Q: What does r2SCAN give for a Ga atom (bonded to 4 O; to 5 O without the defect; 2.01 Å from the defect) at an O vacancy (charge +2; the missing O was bonded to 1 In and 2 Ga; nearest metals Ga at 2.0 Å, In at 2.1 Å, Ga at 2.3 Å, Zn at 2.7 Å and In at 3.4 Å) in amorphous multicomponent oxide with In, Ga and Zn cations in a mole ratio of 3:1:1 (remark: such values missed their lab check; a learned potential made the glass)?
A: The nuclear quadrupole coupling constant C_Q of ⁷¹Ga is 27.8 MHz and the electric field gradient asymmetry parameter is 0.65.

Task: estimate the LAK on r2SCAN geometries result for an O atom (bonded to 3 In and 1 Zn; 3.46 Å from the defect) at interstitial H (charge +1; as a hydroxyl; nearest metals Zn at 2.3 Å, In at 2.6 Å, In at 2.6 Å, Zn at 2.6 Å and In at 2.9 Å) in non-crystalline In-Zn oxide of metal composition In:Zn = 2:1 (remark: such values missed their lab check; a learned potential made the glass).
Answer: C_Q(¹⁷O) 1.55 MHz

Q: What does HSE06-D3(BJ)//r2SCAN+rVV10 give for the reaction GeH4(g) → GeH3* + H* (dissociative adsorption) at two bonded surface atoms (bare Ge and bare Ge) on otherwise H-covered Ge(110) (1.36 nm² cell) (remark: r2SCAN+rVV10 missed its lab check on barriers)?
A: The E_a from the adsorbed state is 0.84 eV, the transition state energy with respect to the isolated reactants is 0.40 eV, the reverse barrier height E_b,rev is 2.29 eV and the energetic span δE, max(E_j − E_i) with state j after state i is 0.84 eV.

Q: What does transition-state theory on rev-vdW-DF2//r2SCAN+rVV10 give for (cyclopentadienyl)tris(dimethylamido)hafnium adsorbed on a full inhibitor layer of benzenethiol (bound by PhSH + OH* → C6H5S* + H2O; 4.2 per nm²) on amorphous HfO2 with 6.7 OH per nm² (1.19 nm² cell, gas at 10 Pa) (remark: not checked against measurements; one patch of a glass that a learned potential made; with estimated vibrations)?
A: The common logarithm of the fraction of sites occupied by the intact molecule at equilibrium at 250 °C, disregarding reactions is -9.0.

Q: What does PBEsol ΔSCF on r2SCAN+rVV10 geometries give for a surface O atom (bonded to Si, and to Ta of the adsorbate; 0.3 Å below the adsorbate-free surface's top heavy atom) beside the adsorbed product of the step Ta-O-H* + HfCl4 → Ta-O-HfCl3* + HCl (earlier: TaCl5 binds at O-H and loses Cl as HCl, then H2O replaces the grafted group's Cl with OH, releasing HCl (four times)) on α-cristobalite SiO₂(101) surface with 4.9 single silanol groups per nm² (coverage 0.61 per nm²) (remark: its lab check passed, but had no case like this; the product may have lower forms)?
A: The O 1s XPS binding energy referred to the vacuum level of the surface before adsorption and calibrated to a single measured peak is 537.28 eV and the O 1s relative binding energy (substrate line set to zero) is -0.66 eV.

Q: What does r2SCAN give for the point defect Alᵢ in wurtzite AlN (charge +1)?
A: The Al Bader charge (one atom, 0.0 Å from the defect center) is 0.97 e, the N Bader charge (one atom, 1.8 Å from the defect center) is -2.40 e, the N Bader charge averaged over 2 atoms located 1.9 Å from the center of the defect is -2.46 e, the net Bader charge of one aluminum atom located 2.4 Å from the center of the defect, for the lower-valued of 2 kinds of site there is 2.31 e, the Al Bader charge averaged over 4 atoms of the type with the higher signed value among 2 types 2.4 Å from the defect center is 2.38 e and the Al Bader charge (one atom, 2.5 Å from the defect center) is 2.39 e.

Q: What does r2SCAN give for a nearest-neighbor As_Si–Nᵢ pair in diamond cubic Si (charge 0, Cs symmetry, local vibrational mode: the 3rd highest of 3)?
A: The kinetic energy fraction of the mode localized on a Si neighbor at 1.80 Å from the defect N is 0.54, the kinetic energy fraction of the mode localized on a Si neighbor at 1.73 Å from the defect N is 0.16, the fraction of the mode's kinetic energy localized on the defect's N atom is 0.14 and the kinetic energy fraction of the mode localized on a Si neighbor at 1.71 Å from the defect N is 0.06.

Task: estimate the rev-vdW-DF2//r2SCAN+rVV10 result for the reaction AlEt3 → AlEt2* + Et* (AlEt3 = triethylaluminium) at a full inhibitor layer of (dimethylamino)trimethylsilane (bound by SiMe3(NMe2) → SiC5H14N* + ½ H2; 1.9 per nm²), less one molecule per cell, on bare (0001) face of ruthenium (1.57 nm² cell) (remark: not checked against measurements; other bonds change too).
Answer: energy of the adsorbed products relative to the separated reactants -2.28 eV

Task: estimate the HISS result for the point defect P_O in monoclinic ZnGaInO₄ in No. 10 (with its cations ordered, on the O site with 2 Ga + 2 Zn neighbours at a mean 2.03 Å, net spin 1 μB at charge +2 and 0 μB at charge +1) (remark: one charge is never the lowest (negative U); such values missed their lab check).
Answer: emission linewidth at 0 K for electron capture by the +2 charge state 0.48 eV and emission linewidth at 0 K for hole capture by the +1 charge state 0.44 eV

Q: What does LC-ωPBE-D3(BJ)/SMD//B3LYP-D4 with no outer waters give for the reaction [Sn(OH)₄(H₂O)₂] + NH₂OH ⇌ [Sn(NH₂OH)(OH)₄(H₂O)] + H₂O in aqueous solution (ligand, in any protonation state: hydroxylamine) (remark: not checked against measurements, and ωB97M-V/SMD's mean absolute error on binding constants is 8.1 log units)?
A: The common logarithm of the reaction equilibrium constant at 25 °C is 4.2.

Task: estimate the r2SCAN + transition-state theory with a kT/h prefactor result for a regular Hf-O bond near the interface of amorphous HfO2 on amorphous InGaZn4O7 (0.9 Å into the amorphous HfO2 from interface 1, total charge 0, reaction: Hf-O + H2 → Hf-H + H-O) (remark: one path at one site in one model; not checked against measurements).
Answer: zero-point-corrected log10 of the reverse reaction rate in s⁻¹ at 125 °C 3.9 and zero-point-corrected log10 of the reverse reaction rate in s⁻¹ at 400 °C 7.8

Q: What does HSE06 on r2SCAN+rVV10 geometries give for tetragonal (P42/nmc) Hf0.5Zr0.5O2 with Ga on 6.25% of the cation sites and compensating vacancies on 1.56% of the O sites (clamped to the polar phase's (111) plane at +1% biaxial strain, in its own lowest orientation, one quasi-random Hf15Zr15Ga2O63 cell) (remark: not checked against measurements; the tetragonal cell is distorted, and is tetragonal only on average)?
A: The E_HOMO − E_HOMO(polar Pca2_1 film), anion-aligned is -0.10 eV and the E_CBM − E_CBM(polar Pca21 film), aligned at the anions is 0.60 eV.

Q: What does HSE06+rVV10 on r2SCAN+rVV10 geometries give for one Au atom on free-standing monolayer 1H-MoSe2 with one Se vacancy in the upper face (remark: not checked against measurements)?
A: The E_b(top→bottom) through the sheet, referenced to the landing site is 5.32 eV and the bottom-to-top penetration barrier (E_b) from the as-landed adsorbed state is 2.75 eV.

Task: estimate the RPBE//r2SCAN+rVV10 result for the reaction Zr* + 4 F* + NH3(g) → Zr vacancy + ZrF4(NH3)(g) at a top Zr atom (originally bonded to 6 F) on (100) crystal plane of beta-phase ZrF₄, as a surface (1.54 nm² cell) (remark: not checked against measurements).
Answer: overall reaction energy, normalized per atom removed -0.03 eV

Task: estimate the r2SCAN+rVV10 result for a free-standing (101) film of 8 cation layers cut from polar orthorhombic (Pca21) ZrO2 (polar axis c, with 3 HF taken up on each face per 37 Å² cell) (remark: not checked against measurements; it may have no barrier to the lower form; only metastable).
Answer: effective coordination number CN_eff for cation plane 7, starting from the surface with positive polarization charge 7.0 and effective coordination number CN_eff for cation plane 8, starting from the surface with positive polarization charge 5.8

Task: estimate the scalar-relativistic MP2 result for an isolated pair of neutral Cu and Re atoms (lowest electronic state found, relative to the separate atoms) (remark: not checked against measurements; lacks spin-orbit coupling, which matters here).
Answer: interatomic potential energy U(r) at r = 1.3 Å 36.21 eV, interatomic potential energy U(r) at r = 1.4 Å 22.97 eV, interatomic potential energy U(r) at r = 1.6 Å 9.102 eV, interatomic potential energy U(r) at r = 1.8 Å 2.822 eV, interatomic potential energy U(r) at r = 2 Å 0.211 eV and interatomic potential energy U(r) at r = 2.2 Å -0.797 eV

Q: What does PBEsol give for wurtzite ZnO alloyed with Mg at 66.7% of the cation sites ((0001) film at -2% biaxial strain, one quasi-random Mg32Zn16O48 cell) (remark: the same calculation in r2SCAN+rVV10 missed its lab check)?
A: The electronic dielectric constant in the basal plane is 3.46 and the ε∞ (E ∥ c) is 3.56.

Task: estimate the r2SCAN+rVV10 result for a surface Ir atom (bonded to 9 Ir, and to 2 Si of the adsorbate; 0.1 Å above the adsorbate-free surface's top heavy atom) beside reacted Si2H6 (split into H2Si2 (on Ir) and 4 × H (on Ir)) on bare Ir(111) (coverage 0.98 per nm²) (remark: other products may be lower).
Answer: Ir-Ir bond length (min) 2.69 Å, length of the longest iridium–iridium bond 2.89 Å, length of the shortest iridium–silicon bond to the adsorbate 2.32 Å and d_max(Ir–Si_ads) 2.34 Å

Task: estimate the r2SCAN result for a Ga atom (bonded to 4 O; 3.37 Å from the defect) at an O vacancy holding two H (charge +2; as one H on metal and a hydroxyl; the missing O was bonded to 2 Ga and 1 Zn; nearest metals Ga at 1.9 Å, Ga at 2.0 Å, Zn at 2.9 Å, Ga at 3.3 Å and Ga at 3.3 Å) in amorphous multicomponent oxide with In, Ga and Zn cations in a mole ratio of 1:3:2 (remark: not checked against measurements; a learned potential made the glass; without the cell's charged background, about 0.2 eV higher per unit of positive charge; with the core hole its sign may differ).
Answer: Ga 1s binding energy shift without final-state effects, relative to the Ga average in the defect-free film 0.38 eV and Ga 1s binding energy shift without final-state effects, relative to the same atom in the absence of the defect 0.11 eV

Task: estimate the PBEsol on r2SCAN+rVV10 geometries result for Nd on the Al site at the 180° domain boundary on the (11-20) plane in wurtzite AlN (armchair inversion domain boundary, charge state 0, one defect per 107 Å² of wall area) (remark: not checked against measurements).
Answer: defect-to-DW binding energy (positive means attraction) 0.035 eV and magnitude of the energy change of the defect from one domain to the other 0.000 eV

Q: What does harmonic transition-state theory on RPBE//rev-vdW-DF2 give for the reaction Rh(acac)(CO)* → Rh(CO)* + acac* on Rh(111) (acac: acetylacetonate)?
A: The log10(k_1/s⁻¹), forward step, T = 200 °C is 5.1, the log10(k_1/s⁻¹), forward step, T = 300 °C is 6.7, the log10(k_1/s⁻¹), forward step, T = 400 °C is 7.8 and the log10(k_rev/s⁻¹) at 300 °C, per site at unit coverages is 11.9.

Task: estimate the ωB97M-V/C-PCM//B3LYP-D4 result for the reaction of the F⁻ anion with the silicon nitride model compound Si(OH)₃-NH₂ to break the Si–N bond under aqueous conditions (3 further explicit waters, etchant at 1 mol/L, an alternative to the lowest path found, associative path) (remark: this method missed its lab check; ωB97M-V's Si-N barriers are far below those from measured etch rates).
Answer: Δ‡G at 25 °C (greatest increase from the reactants or any preceding local minimum) 67.7 kJ mol⁻¹

Q: What does r2SCAN give for an O atom (neighbours Zn at 1.86 Å (which has 3 O), Ga at 1.94 Å (6 O), Zn at 1.97 Å (4 O); 2.3 Å from the defect) at interstitial H (charge 0; as H on metal; nearest metals Zn at 1.7 Å, Zn at 2.6 Å, Ga at 2.9 Å, Ga at 3.2 Å and Zn at 3.3 Å) in amorphous multicomponent oxide with In, Ga and Zn cations in a mole ratio of 1:2:1 (remark: a learned potential made the glass; the structure isn't a minimum in HSE06; this form is never the stable one in HSE06)?
A: The oxygen-17 isotropic hyperfine coupling (HFC) is -59.0 MHz, the smallest-magnitude principal component of the oxygen-17 hyperfine interaction is -17.0 MHz, the principal value of A(¹⁷O) with the second-largest magnitude is -17.0 MHz and the largest-magnitude principal value of the ¹⁷O hyperfine tensor is -142 MHz.

Q: What does transition-state theory on optB88-vdW//r2SCAN+rVV10 give for the reaction O-H* + Ru(chd)(CO)3 → O-Ru(CO)3(chd·H)* (Ru(chd)(CO)3 = tricarbonyl(1,3-cyclohexadiene)ruthenium) on non-crystalline Ta₂O₅ with 4.7 surface OH groups per square nanometer (1.27 nm² cell, gas at 10 Pa) (remark: r2SCAN+rVV10 missed its lab check on sticking probabilities; one patch of a glass that a learned potential made; other bonds change too; the product can fall back, so it assumes a further step that takes 1 s; the slab has a lower form; with estimated vibrations)?
A: The common logarithm of the net per-site reaction rate in s⁻¹ at 150 °C, competition from other reactions ignored is -5.6, the common logarithm of the net per-site reaction rate in s⁻¹ at 250 °C, competition from other reactions ignored is -7.4, the common logarithm of the net per-site reaction rate in s⁻¹ at 350 °C, competition from other reactions ignored is -8.7 and the common logarithm of the net per-site reaction rate in s⁻¹ at 450 °C, competition from other reactions ignored is -9.7.

Task: estimate the rev-vdW-DF2 result for Co–F bond cleavage in adsorbed CoF on Co(0001), leaving Co* and F* (remark: this method missed its lab check).
Answer: activation energy from the adsorbed reactant 0.66 eV

Task: estimate the ωB97M-V//ωB97X-D3(BJ) result for gaseous CrS2⁺ (rearranged, cation of: chromium disulfide) (remark: spin-contaminated).
Answer: ground-state multiplicity 4

Task: estimate the HSE06 on r2SCAN+rVV10 geometries result for tetragonal (P42/nmc) HfO2 with La on 12.5% of the cation sites and compensating vacancies on 3.12% of the O sites (clamped to the polar phase's (111) plane at 0% biaxial strain, in its own lowest orientation, one quasi-random Hf28La4O62 cell) (remark: not checked against measurements; the tetragonal cell is distorted, and is tetragonal only on average; nearer to cubic than to tetragonal).
Answer: calculated band gap (counting any defect levels) 5.69 eV

Task: estimate the a collision-limit estimate on CCSD(T)//PBE0-D3(BJ) result for the gas-phase reaction Cr(CO)5 → Cr(CO)4 + CO (remark: not checked against measurements).
Answer: log10 k_∞ (s⁻¹), upper bound, 200 °C 0.4, log10 k_∞ (s⁻¹), upper bound, 300 °C 3.6 and log10 k_∞ (s⁻¹), upper bound, 400 °C 5.7

Q: What does r2SCAN + Boltzmann transport with a constant mean free path give for monoclinic Ba₃Ge₂N₂ in No. 11 (r2SCAN structure, axes b < a < c) (remark: not checked against measurements; without dispersion, so weakly bound layers or chains may lie too far apart)?
A: The transverse orbital magnetoresistance Δρ/ρ at Bλ = 100 T nm (averaged over three axes) is 1.3 %, the transverse orbital magnetoresistance Δρ/ρ at Bλ = 1000 T nm (averaged over three axes) is 65 %, the orbital LMR at B × MFP = 100 T nm (mean of three axes) is 1.5 % and the orbital LMR at B × MFP = 1000 T nm (mean of three axes) is 54 %.

Q: What does ωB97X-D3(BJ) give for the gas-phase ligand exchange AlH(CH3)2 + AlH(CH3)2 → AlH2(CH3) + Al(CH3)3?
A: The 298 K reaction entropy at 1 bar is -11.2 J/(mol K) and the ZPE correction to ΔH_rxn is -0.7 kJ mol⁻¹.

Q: What does r2SCAN + spin-orbit coupling give for hexagonal TiAs in No. 194 (r2SCAN structure)?
A: The resistivity–mean free path product for transport along a, constant-λ approximation is 21.2 ×10⁻¹⁶ Ω m², the product of bulk resistivity and electron mean free path for current along c, with constant mean free path is 32.8 ×10⁻¹⁶ Ω m² and the ρλ product (constant mean free path, from the direction-averaged conductivity) is 24.0 ×10⁻¹⁶ Ω m².

Q: What does ωB97X-D3(BJ) give for gaseous NH2⁻ (singlet, anion of: amino radical)?
A: The Hirshfeld charge on N is -0.90 e and the Hirshfeld atomic charge of each H is -0.05 e.